{"formula": "In-Zn-O in the amorphous phase (In:Zn at. ratio 1:5)", "case": "O atom (neighbours Zn at 1.96 Å (which has 4 O), Zn at 1.96 Å (4 O), Zn at 2.00 Å (4 O), Zn at 2.08 Å (5 O)), quenched sample no. 5, free of defects, convolved with a 1 eV broadening function, energies calibrated on the observed peak of ZnO", "xc": "r2SCAN with a full core hole", "remark": "such values missed their lab check; a learned potential made the glass", "O K-edge absorption onset at a cross section of 0.25 Mb [eV]": 532.17, "center of mass of the O K-edge XAS spectrum between 528 and 548 eV [eV]": 538.48, "O K-edge XAS peak position (1st of 2 peaks) [eV]": 535.2, "O K-edge NEXAFS peak energy (2nd peak out of 2) [eV]": 543.1}